Simulation summary

r2SCAN, for the best-conducting or the mean polarisation predicts that Li4MgHf15N20 (P4/m) has an energy of the first plasmon for the polarisation of highest conductivity or averaged over polarisations of 2.00 eV.
r2SCAN+rVV10, for the best-conducting or the mean polarisation gives trigonal rubidium silver oxide Rb4Ag3O2 (P321) (wavelength: 633, thickness: 10) an energy of the first plasmon for the polarisation of highest conductivity or averaged over polarisations of 2.67 eV.